Computed values

La₃YO₆ (#12), gap: HSE06, wavelength: 420, thickness: 500 | r²SCAN with independent particles and HSE06's gap, at long wavelengths | static refractive index in the independent-particle approximation 2.02 | independent-particle birefringence Δn in the long-wavelength limit 0.031
MoAsO₄ (#33), gap: HSE06, wavelength: 589, thickness: 500 | r²SCAN+U with independent particles and HSE06's gap, at long wavelengths | static refractive index in the independent-particle approximation 2.52 | independent-particle birefringence Δn in the long-wavelength limit 0.448
Ba₂YGaTe₅ (#36), gap: G0W0, wavelength: 589, thickness: 500 | r²SCAN with independent particles and G0W0's gap, at long wavelengths | static refractive index in the independent-particle approximation 2.60 | independent-particle birefringence Δn in the long-wavelength limit 0.113
InGaS3 (Cmc21), gap: G0W0, wavelength: 589, thickness: 500 | r²SCAN with independent particles and G0W0's gap, at long wavelengths | static refractive index in the independent-particle approximation 2.42 | independent-particle birefringence Δn in the long-wavelength limit 0.098
Zn₇Be₅Si₆O₂₄ (#1), gap: HSE06, wavelength: 266, thickness: 500 | r²SCAN with independent particles and HSE06's gap, at long wavelengths | static refractive index in the independent-particle approximation 1.66 | independent-particle birefringence Δn in the long-wavelength limit 0.017